Calculated properties

* Ti-Ag compound TiAg3 (P6_3/mmc, hexagonal), ε_biax = +2% in the (0001) plane, all other strains zero: EAM (force field) energy difference ΔE with respect to the unstrained lattice 9.744 meV/atom, average in-plane stress (σxx + σyy)/2 (tensile > 0) 4.141 GPa
* palladium tin telluride (PdSnTe) (F-43m, cubic): HSE06 volume 24.5 Å^3/atom